Simulation summary

crystal; system; method; remark; result
vitreous Si4O5N2; reaction Si-O + HCl → Si-Cl + H-O of one molecule with one Si-O bond, at a typical Si–O–Si linkage of 117°, breaking bond 1.64 Å, target Si bonded to 3 O and 1 N, leaving O to 2 Si; r²SCAN+rVV10; "this method missed its lab check on reaction energies; a learned potential made the glass"; "Gibbs free energy of reaction at 25 °C with each gas at 1 bar 1.81 eV; Gibbs free energy of reaction at 400 °C with each gas at 1 bar 2.40 eV; Gibbs free energy of reaction at 900 °C with each gas at 1 bar 3.16 eV"
gas-phase dissociative ionization e⁻ + BPhCl2 → BPhCl⁺ + Cl + 2 e⁻; -; r²SCAN-D4//ωB97X-D3(BJ); not checked against measurements; reaction threshold energy from thermochemistry at 0 K 11.52 eV